First-principles data

Compound	Case	Functional	Remark	Result
an O vacancy with added 2 H near the interface of Al2O3 on In0.5Ga0.5As(110)	0.3 Å into the amorphous Al2O3 from interface 1, the upper (110) face of In0.5Ga0.5As against Al2O3	r2SCAN	one site in one model; includes a wider rearrangement of the stack; the carrier is trapped on other atoms nearby; not checked against measurements	energy released on binding 2 free H atoms at constant charge +1 3.21 eV
an O vacancy with added 2 H near the interface of amorphous Al2O3 on amorphous SiO2	1.2 Å into the amorphous Al2O3 from interface 1	HSE06	one site in one model; includes a wider rearrangement of the stack; an unsure charge correction; a lower structure may be missing; not checked against measurements	energy released on binding 2 free H atoms at constant charge +2 4.17 eV; passivation energy gain relative to 2 free H atoms (positive = bound), for a midgap Fermi level in a-Al2O3 4.17 eV